Simulation summary

PBEsol on HSE06 geometries gives Mg incorporated on the Al sublattice (Mg_Al) in alpha-aluminum oxide (space group R-3c) (charge +1, spin 1, about C1 symmetry, nucleus: Al with 6 O at 1.83 to 1.99 Å, 6.31 Å from the atom with the most spin) (remark: the isotropic part lacks core polarization) an isotropic ²⁷Al hyperfine coupling a of -7.72 MHz and an axial ²⁷Al hyperfine coupling b (A∥ = a + 2b) of 0.19 MHz.
DD-PBE0 on HSE06 geometries gives P incorporated on the N sublattice (P_N) in AlN (aluminum nitride) (charge +3, spin 1/2, about C1 symmetry, nucleus: Al with 3 N at 1.83 to 1.86 Å and 1 P at 2.49 Å, 2.49 Å from the atom with the most spin) (remark: a lower, rearranged state exists; the isotropic part lacks core polarization) an isotropic ²⁷Al hyperfine coupling a of -1.56 MHz and an axial ²⁷Al hyperfine coupling b (A∥ = a + 2b) of 6.65 MHz.